bare W(110), full inhibitor layer of octylphosphonic acid (bound by OctPO3H2 → PC8H18O3* + ½ H2), 1.48 nm² cell, 5.4 molecules per nm²
functional: RPBE//r²SCAN+rVV10
remark: r2SCAN+rVV10 missed its lab check on layers' densities and losses; its electronic state is in doubt
total reaction energy of the layer divided by its number of molecules: -0.36 eV
reaction energy for returning the most weakly bound molecule to the layer: 1.19 eV

amorphous Al₂O₃ with 7.2 OH per 100 Å² of surface, full inhibitor layer of benzotriazole (bound by benzotriazole + OH* → C6H4N3* + H2O), 1.11 nm² cell, 3.6 molecules per nm²
functional: r²SCAN+rVV10
remark: this method missed its lab check on layers' densities and losses; one patch of a glass that a learned potential made; the slab has a lower form
total reaction energy of the layer divided by its number of molecules: -0.47 eV
reaction energy for returning the most weakly bound molecule to the layer: -0.17 eV

clean Mo(110), full inhibitor layer of ethanethiol (bound by EtSH → C2H5S* + ½ H2), 1.54 nm² cell, 5.9 molecules per nm²
functional: optB88-vdW//r²SCAN+rVV10
remark: r2SCAN+rVV10 missed its lab check on layers' densities and losses
total reaction energy of the layer divided by its number of molecules: -2.40 eV
reaction energy for returning the most weakly bound molecule to the layer: -2.00 eV

amino-functionalized HfO₂(001) (monoclinic phase, μ-NH₂ coverage 3.8/nm², μ-OH coverage 3.8/nm²), full inhibitor layer of butanethiol (bound by BuSH + NH2* → C4H9S* + NH3), 1.06 nm² cell, 3.8 molecules per nm²
functional: ωB97M-V//r²SCAN+rVV10
remark: r2SCAN+rVV10 missed its lab check on layers' densities and losses; the slab has a lower form
total reaction energy of the layer divided by its number of molecules: -0.43 eV
reaction energy for returning the most weakly bound molecule to the layer: -0.57 eV

bare Ru(0001), full inhibitor layer of 1,2,4-triazole (bound by triazole → C2H3N3*), 1.57 nm² cell, 3.8 molecules per nm²
functional: optB88-vdW//r²SCAN+rVV10
remark: r2SCAN+rVV10 missed its lab check on layers' densities and losses
total reaction energy of the layer divided by its number of molecules: -2.95 eV
reaction energy for returning the most weakly bound molecule to the layer: -2.94 eV

clean Cu(111), full inhibitor layer of pyridine (bound by pyridine → C5H4N* + ½ H2), 1.48 nm² cell, 4.7 molecules per nm²
functional: r²SCAN+rVV10
remark: this method missed its lab check on layers' densities and losses; the full layer is unfavourable at 200 °C and 100 Pa
total reaction energy of the layer divided by its number of molecules: -0.34 eV
reaction energy for returning the most weakly bound molecule to the layer: -0.23 eV

methylated a-SiO₂ (SiOCH model) with 2.8 Si-CH₃ and 1.4 OH per nm², full inhibitor layer of aniline (bound by aniline → C6H6N* + H*, opening a bond of the surface), 1.45 nm² cell, 4.1 molecules per nm²
functional: r²SCAN+rVV10
remark: this method missed its lab check on layers' densities and losses; one patch of a glass that a learned potential made; sensitive to the site; the slab may have a lower form; this layer may not form
total reaction energy of the layer divided by its number of molecules: -0.45 eV

a-Si₃N₄ surface bearing 4.3 NH₂ groups and 4.3 NH groups per nm², full inhibitor layer of benzaldehyde (bound by benzaldehyde + H* → C7H7O*), 1.16 nm² cell, 4.3 molecules per nm²
functional: ωB97M-V//r²SCAN+rVV10
remark: r2SCAN+rVV10 missed its lab check on layers' densities and losses; one patch of a glass that a learned potential made; the slab has a lower form; this layer may not form
total reaction energy of the layer divided by its number of molecules: -1.03 eV
reaction energy for returning the most weakly bound molecule to the layer: -0.97 eV